{"compound": "a-InGaZnO (In:Ga:Zn = 3:2:1)", "system": "O atom (bonded to 2 In, 1 Ga and 1 Zn at 1.88 to 2.65 Å), defect-free, quenched sample 6", "method": "LAK on r2SCAN geometries", "remark": "such values missed their lab check; a learned potential made the glass", "quadrupole coupling C_Q of ¹⁷O [MHz]": 4.36}
{"compound": "zero-bias MIM junction of FE HfO2(001) (Pca2_1) with Mo(110) on both sides", "system": "8 cation planes thick, bcc Mo strained to fit the film, abrupt single-domain model, polarization counted from cubic fluorite, with 1/2 H added for each outermost cation at its top interface", "method": "r2SCAN+rVV10", "remark": "not checked against measurements", "difference between the polarities in the two interfaces' mean electron barrier (polarized up minus down) [eV]": 0.00, "energy difference between the polarities (polarized up minus down) [J/m²]": -0.14, "voltage on the top electrode that makes both polarities equally stable (to first order) [V]": 0.11}
{"compound": "amorphous Al2O3 network", "system": "one triplet O2 molecule", "method": "transition-state theory on r2SCAN+rVV10", "remark": "not checked against measurements; a learned potential made the glass; the search can miss sites where the gas takes an electron or reacts; for the intact gas, which may also react with the glass; uncertain by an order of magnitude or more; a real film may be far more permeable; in some cells the gas reacts beyond the saddle, or the gas is partly an ion, which semilocal DFT favours, or some of the gas's spin passes to the glass, or a lower path may be missing, or what the saddle joins is unconfirmed, or the barrier is only a lower bound for its path, or the top is approximate, as no saddle converged, or the gas only turns or shifts at the saddle", "log10 of the permeability in mol/(m s Pa) (dilute gas, 25 °C, median over 5 cells)": -90.8, "log10 of the permeability in mol/(m s Pa) (dilute gas, 200 °C, median over 5 cells)": -63.1, "log10 of the permeability in mol/(m s Pa) (dilute gas, 400 °C, median over 5 cells)": -49.0}
{"compound": "gaseous Si(CH2tBu)F3", "system": "name: trifluoro(neopentyl)silane", "method": "binary-encounter-Bethe (BEB) theory on G0W0 levels//ωB97X-D3(BJ)", "remark": "not checked against measurements", "total electron-impact ionization cross section at 12 eV [Å²]": 0.0301, "total electron-impact ionization cross section at 15 eV [Å²]": 1.14, "total electron-impact ionization cross section at 20 eV [Å²]": 4.82, "total electron-impact ionization cross section at 30 eV [Å²]": 11.3, "total electron-impact ionization cross section at 50 eV [Å²]": 17.2, "total electron-impact ionization cross section at 70 eV [Å²]": 19.0}
{"compound": "bare rutile SnO2(110)", "system": "ordered monolayer of the amine C8H19N (R-NH2 → RNH2*, R = octyl), 3.11 molecules per nm², 2 per cell", "method": "BEEF-vdW on rev-vdW-DF2 geometries", "remark": "this kind of calculation missed its lab check; sensitive to the slab's thickness; such changes were mostly too negative", "change in work function on coating (the step in the vacuum level, with no band bending) [eV]": -2.45}
{"compound": "alpha-quartz GeO2", "space_group": "P3121", "system": "Mn on Ge's site, with the pure elements as reservoirs", "method": "r2SCAN with HSE06 band edges", "remark": "not checked against measurements", "formation energy with Fermi level in mid gap [eV]": 0.84, "most stable charge with Fermi level in mid gap [e]": 0.00}
{"compound": "zinc-blende indium phosphide", "space_group": "F-43m, No. 216", "system": "P_In center, net spin 0 μB at charge +2 and 1 μB at charge +1", "method": "HSE06 + one-dimensional multiphonon theory", "remark": "from an extrapolated curve; near or past the s-wave limit, so it only shows fast capture; depends on where the coupling is taken; such values missed their lab check badly, and real capture can be far faster", "direct multiphonon capture cross-section at 300 K (electron capture at charge +2) [cm²]": 2.4e-12, "direct multiphonon capture cross-section at 150 K (electron capture at charge +2) [cm²]": 4e-12, "direct multiphonon capture cross-section at 450 K (electron capture at charge +2) [cm²]": 1.7e-12, "direct multiphonon capture coefficient at 300 K (electron capture at charge +2) [cm³/s]": 0.00010, "activation energy of the capture cross-section near 300 K (electron capture at charge +2) [eV]": -0.02}
{"compound": "AlF3 (aluminum fluoride)", "system": "F primary knock-on atom (PKA), α-AlF3 structure, bonded to 2 Al, 176-atom cell at 0 K, kicked along [-0.81 -0.19 1 0.1], 79° from pointing at a bonded neighbour, on a line that passes 0.8 Å from the F atom 3.3 Å ahead, one trajectory after a recoil of 35.7 eV", "method": "r2SCAN molecular dynamics", "distance of the struck atom from its site (at 30.11 fs) [Å]": 2.85, "distance of the struck atom from its site (at 44.79 fs) [Å]": 2.84, "distance of the struck atom from its site (at 69.43 fs) [Å]": 2.70, "distance of the struck atom from its site (at 103.52 fs) [Å]": 2.66, "distance of the struck atom from its site (at 151.46 fs) [Å]": 2.84, "distance of the struck atom from its site (at 229.11 fs) [Å]": 3.02}
{"compound": "bare tetragonal SrTiO3(001), SrO-ended", "system": "ordered monolayer of the alcohol C12H26O (R-OH → RO* + H*, R = dodecyl, H* on a surface anion), 3.3 molecules per nm², 1 per cell", "method": "r2SCAN+rVV10 on rev-vdW-DF2 geometries", "remark": "not checked against measurements", "reaction energy per molecule (from the uncoated surface and the gas, negative if favourable) [eV]": -2.34}
{"compound": "AlN(10-10), with one NH2 on each top Al and one H on each top N", "system": "surface N atom (bonded to 2 H and Al, and to Al of the adsorbate; donating 2 H bonds to N; level with the adsorbate-free surface's top heavy atom) beside the adsorbed product of the step N-AlMe2* + N2H4 → N-AlMe(NHNH2)* + CH4 (earlier: AlMe3 monomer binds at N-H and loses Me as CH4), coverage 1.08 per nm²", "method": "r2SCAN on r2SCAN+rVV10 geometries", "remark": "the product may have lower forms", "Bader charge of N (ground state) [e]": -1.73, "Bader charge of N (with the core hole, counting its charge) [e]": -1.52}
{"compound": "alpha-quartz silica", "space_group": "P3221, No. 154", "system": "Ge_Si-Mg_Si, charge -1, spin 1/2, about C1 symmetry, nucleus: O with 2 Si at 1.61 to 1.63 Å, 5.01 Å from the atom with the most spin", "method": "r2SCAN on HSE06 geometries", "remark": "HSE06, which gave the structure, may spread the hole too far; in a test radical the isotropic part was over 25% off the all-electron value", "isotropic ¹⁷O hyperfine coupling a [MHz]": -2.67, "axial ¹⁷O hyperfine coupling b (A∥ = a + 2b) [MHz]": -6.38}
{"compound": "solution-phase equilibrium [La(C4H4O6)(H2O)7]⁺ ⇄ [La(C4H3O6)(H2O)6] + H⁺ + H2O (solvent: water)", "system": "ligand, in any protonation state: L-tartrate", "method": "PBE0-D3(BJ)/SMD//B3LYP-D4 with 12 explicit outer waters", "remark": "the same calculation in ωB97M-V/SMD missed its lab check; the method's mean absolute error on like measurements is 2.2 log units", "pKa at 25 °C": 4.8}
{"compound": "the aqueous cleavage of the Si-Ge bond of Si(GeH3)(OH)2-GeH3 (a cluster model of SiGe) by water", "system": "no further explicit waters, etchant at 1 mol/L, an alternative to the lowest path found, direct path with no adduct", "method": "r2SCAN-D4/SMD//B3LYP-D4", "remark": "this method missed its lab check; ωB97M-V's barriers for Ge and SiGe are far above those from measured etch rates", "Gibbs energy barrier at 25 °C (largest rise from the reactants or any minimum reached first) [kJ/mol]": 124.1}
{"compound": "reconstructed fluorinated wurtzite ZnO(10-10) surface bearing F, after adsorption of 0.7 HF molecules per nm²", "system": "removal of one surface atom as ZnF2(g), 1.34 nm² cell", "method": "RPBE//r2SCAN+rVV10", "remark": "not checked against measurements; a rebuilt layer, which a real surface needn't reach; an upper bound", "removal energy (at the easiest site found, with any ligands taken from the surface) [eV]": 2.40}
{"compound": "a-InGaZnO (In:Ga:Zn = 2:3:1)", "system": "Ga atom (bonded to 4 O; 2.55 Å from the defect) at interstitial H (charge +1; as a hydroxyl; nearest metals Ga at 2.4 Å, In at 2.5 Å, Ga at 2.5 Å, Ga at 2.8 Å and Ga at 3.0 Å)", "method": "HSE06 on r2SCAN geometries", "remark": "such values missed their lab check; a learned potential made the glass; includes a lasting rearrangement of the glass", "quadrupole coupling C_Q of ⁷¹Ga [MHz]": 16.0}
{"compound": "a-InGaZnO (In:Ga:Zn = 5:1:6)", "system": "In atom (bonded to 5 O at 2.10 to 2.21 Å), defect-free, quenched sample 7", "method": "LAK on r2SCAN geometries", "remark": "such values missed their lab check, which had only other elements; a learned potential made the glass", "quadrupole coupling C_Q of ¹¹⁵In [MHz]": 128}